Computed values

freestanding (-101)-oriented monoclinic HfO₂ (P21/c) thin film with a thickness of 8 cation layers, H₂O coverage of 4 per 35 Å² on each side
functional: r2SCAN+rVV10
remark: not checked against measurements
average M–OH bond length for surface OH coordinated to 3 cations: 2.27 Å
mean Bader charge q_B of surface OH species shared by 3 metal centres: -0.69 e
avg. H₂O Bader charge (at the surface, bound to 1 cation): -0.01 e